Computed values

r²SCAN+rVV10 predicts that F₃Fe₂O [C2/m] has a maximum atomic magnetic moment μ_max of 3.61 μ_B, a magnetization of 0.02 T, a magnitude of the spin polarisation of the Fermi-level density of states of 23 % and an energetic preference for ferromagnetism over the lowest-lying alternative ordering of -171 meV per magnetic atom.